Within DFT (r2SCAN), a neutral missing tellurium atom in cubic Ag4(SO4)Te [P2_13] (Te-rich) is found to have a formation energy E_f of 2.0 eV.
Within r²SCAN+rVV10 with HSE06 band edges, Si on Al's site in InGaAlSb3 [Imm2] (in the growth that favours it most) is found to have a defect formation energy at mid-gap of 0.82 eV.
Within r²SCAN+rVV10, the (110) surface of rock-salt SrS (top layer half a layer of SrS, then SrS, from the bulk band edges) is found to have an ionization potential of 4.9 eV.
The (010) surface of orthorhombic yttrium silicide Y5Si4 [Pnma] (top layer Si, then Y) was studied in DFT (r2SCAN), where its surface energy per unit area equals 1.1 J/m2.
Within hybrid DFT (HSE06), interstitial strontium in tetragonal strontium copper oxide SrCu2O4 [I4_1/a] (remark: further charges may be stable) is found to have a (2+/+) thermodynamic transition level above the valence band edge of 0.18 eV, a (2+/+) thermodynamic transition level below the conduction band edge of 2.13 eV, a (+/0) thermodynamic transition level above the valence band edge of 2.01 eV and a (+/0) thermodynamic transition level below the conduction band edge of 0.30 eV.
Substitutional carbon on the oxygen site in orthorhombic CaSe2O5 [Pbca] (8c position, (x, y, z) = (0.21, 0.21, 0.01), growth chemical potentials minimizing the defect's E_form) was studied in r²SCAN with HSE06 band edges (remark: further charges may be stable), where its defect formation energy ΔH_D,q (q = -2, E_F = E_V) equals 11.93 eV.
Within hybrid DFT (HSE06), substitutional magnesium on the indium site in tetragonal ordered In0.5Al0.5N [I-42d] (remark: further charges may be stable) is found to have a (0/-) thermodynamic transition level above the valence band edge of 0.44 eV and a (0/-) thermodynamic transition level below the conduction band edge of 2.09 eV.
Within r²SCAN+rVV10, a neutral missing tellurium atom in tetragonal gold aluminum telluride AuAl5Te8 [P-42m] (Wyckoff 4n, x = 0.27, y = 0.27, z = 0.88, tellurium-rich growth) is found to have a formation energy E_f of 1.4 eV.
Within DFT (r2SCAN), Li on Ga's site next to S on O's site in beta-Ga2O3 [C2/m] is found to have an E_bind (Li(Ga)⁰ + S(O)²⁺ ⇌ (Li(Ga)–S(O))²⁺, energy cost of separating the pair) of 3.82 eV, an E_bind (Li(Ga)²⁻ + S(O)²⁺ ⇌ (Li(Ga)–S(O))⁰, energy cost of separating the pair) of 2.31 eV and an E_bind (Li(Ga)²⁻ + S(O)⁰ ⇌ (Li(Ga)–S(O))²⁻, energy cost of separating the pair) of 0.32 eV.
Within hybrid DFT (HSE06), substitutional strontium on the barium site in rhombohedral Ba2NH [R-3m] is found to have a (4+/3+) thermodynamic transition level above the valence band edge of 0.52 eV and a (4+/3+) thermodynamic transition level below the conduction band edge of 1.46 eV.
The (001) surface of orthorhombic strontium holmium sulfide SrHo2S4 [Pnma] (top layer S, then S and Sr, from the bulk band edges) was studied in hybrid DFT (HSE06) (remark: 4f levels left out), where its ionization potential equals 6.4 eV.
Within DFT (r2SCAN), the (0001) surface of Zr10Ga6N [P-31m] (ending in half a plane of Zr over 3 Ga) is found to have a half the trace of the surface stress tensor (tensile positive) of 1.0 N/m.